DFT results

According to transition-state theory on HSE06-D3(BJ)//r2SCAN+rVV10 with a ωB97M-V cluster correction, the reaction SiH3CH3(g) → SiH2CH3* + H* (dissociative adsorption) at the two atoms of the upper terrace's last dimer (bare Si and bare Si) on otherwise H-passivated Si(001)-2×1 surface with rebonded SB steps (lateral cell area of 4.73 nm²) (remark: r2SCAN+rVV10 missed its lab check on barriers) has a decadic logarithm of the rate per available site in 1/s, from the gas phase over the barrier, at 1 Torr and 400 °C of 2.3, a decadic logarithm of the rate per available site in 1/s, from the gas phase over the barrier, at 1 Torr and 600 °C of 2.2, a decadic logarithm of the rate per available site in 1/s, from the gas phase over the barrier, at 1 Torr and 800 °C of 2.2, a decadic logarithm of the rate per available site in 1/s, from the gas phase over the barrier, at 1 Torr and 1000 °C of 2.2, a log₁₀ of the first-order rate constant for reaction from the adsorbed state, in s⁻¹, at 400 °C of 10.2 and a log₁₀ of the first-order rate constant for reaction from the adsorbed state, in s⁻¹, at 600 °C of 10.6. According to transition-state theory on RPBE//r2SCAN+rVV10, the reaction N-H* + HfCl4 → N-HfCl3* + HCl (first ligand exchange) on α-cristobalite SiO₂(101) with 4.9 NH₂/nm² (lateral cell area of 1.63 nm²) (remark: r2SCAN+rVV10 missed its lab check on barriers; the products lie above the transition state; the surface is metastable, as it has a lower form) has a decadic logarithm of the rate per available site in 1/s, from the gas phase over the barrier, at 1 Torr and 300 °C of -9.4 and a decadic logarithm of the rate per available site in 1/s, from the gas phase over the barrier, at 1 Torr and 400 °C of -8.0. At the transition-state theory on HSE06-D3(BJ)//r2SCAN+rVV10 with a CCSD(T) cluster correction level, the etch step (*Ge)2(*SiH)GeH + NF2(g) → (*Ge)2(*SiH)Ge• + NHF2(g) (NF2• taking H) on (2×1) Si₀.₅Ge₀.₅(100) with one hydrogen atom chemisorbed on each atom of the surface dimers (1.22 nm² slab model) (remark: this method missed its lab check on barriers; one random arrangement of the alloy; semilocal DFT tends to lower or remove radicals' barriers) shows a log base 10 of the number of barrier crossings per second per open site from the gas at 25 °C and 1 Torr of -5.3, a log base 10 of the number of barrier crossings per second per open site from the gas at 250 °C and 1 Torr of -2.0, a log base 10 of the number of barrier crossings per second per open site from the gas at 600 °C and 1 Torr of 0.1 and a base-10 logarithm of the first-order rate constant in s⁻¹ for reaction of the adsorbed reactant at 25 °C of 3.5.